the Ia-3 phase of In2O3 with germanium incorporated at 1.56% of its indium sites (4.8×10²⁰ dopants per cm³) (neutral dopant in a periodic supercell, site coordinated by 6 O, undoped r2SCAN lattice parameters, site symmetry -3, without SOC) was studied in LAK on r2SCAN geometries (remark: not checked against measurements; another form is close in energy, and other methods may prefer it), where its Fermi level above the conduction band edge equals 0.814 eV.